When BaLa₂O₆Ti (space group C2/m) is calculated with DFT-PBEsol, the effective mass of electrons is 1.33 m₀. We ran DFT-PBEsol on ClF₃N₄Th₄ (space group Cm) and found that its effective mass of electrons is 0.68 m₀. We ran TASK on AgAs₂In₃Te₂ (space group P4̄m2) and found that its effective mass of electrons is 0.05 m₀. We ran optB86b-vdW on Mg3Al2Se6 (space group R3) and found that its effective mass of electrons is 0.23 m₀. When Au₂CdGeS₂Se₂ (space group C2) is calculated with r2SCAN+D3(BJ), the effective mass of electrons is 0.54 m₀. We ran OFR2 on AgAlAuInS₂Se₂ (space group C2) and found that its effective mass of electrons is 0.20 m₀. When Zn2GeSiP4 (space group I-4) is calculated with DFT-r2SCAN, the effective mass of electrons is 0.51 m₀. We ran DFT-r2SCAN on LiTl4Br3I2 (space group C2/m) (remark: doubtful) and found that its effective mass of electrons is 0.47 m₀. We ran BEEF-vdW on HfPt₂S₄Se₂ (space group P3̄m1) (remark: doubtful: it relaxed to a cell whose proportions differ from the given one's by over 8%) and found that its effective mass of electrons is 0.69 m₀. We ran r2SCAN+rVV10 on AlN₇Sc₆ (space group R3̄) and found that its effective mass of electrons is 0.27 m₀. When ordered Cs₀.₂₅Rb₀.₇₅Br₀.₇₅I₀.₂₅ (space group Amm2) is calculated with AM05, the effective mass of electrons is 0.37 m₀. We ran DFT-r2SCAN on BrCl₂Cs₃H₃Rb₃ (space group Cm) and found that its effective mass of electrons is 0.51 m₀. We ran DFT-HSE06 on ordered Zn₀.₂₅Cd₀.₅Hg₀.₂₅Se (space group Cm) and found that its effective mass of electrons is 0.09 m₀. When Ga2Al4P3As3 (space group P-4m2) is calculated with DFT-PBEsol, the effective mass of electrons is 0.30 m₀. We ran DFT-r2SCAN on In₂MgN₄Sn (space group I4̄2m) and found that its effective mass of electrons is 0.09 m₀. We ran MS1 on RbK4AuAs2 (space group R-3m) and found that its effective mass of electrons is 0.25 m₀. We ran DFT-r2SCAN on Au₂Rb₂S₄Th (space group C2/m) and found that its effective mass of electrons is 0.42 m₀. When Cl₆Fr₂InTl (space group Fm3̄m) is calculated with PBEsol+D3(BJ)-ATM+SOC, the effective mass of electrons is 0.34 m₀. We ran rMGGAC on K2Mg2AsP (space group P4mm) (1 + 1 superlattice) and found that its effective mass of electrons is 0.28 m₀. When CdLi₂Se₄Si (space group I4̄2m) is calculated with DFT-HSE06, the effective mass of electrons is 0.21 m₀. When CaCl₆Na₂Sn (space group R3) is calculated with r2SCAN+rVV10, the effective mass of electrons is 1.46 m₀. When calcium disulphide (space group Cmcm) is calculated with HISS, the effective mass of electrons is 0.39 m₀. When Mg2GeO4 (space group Cmc21) is calculated with SCAN+rVV10, the effective mass of electrons is 0.35 m₀. We ran DFT-PBEsol on PbSe₂Zn (space group Cm) and found that its effective mass of electrons is 0.69 m₀.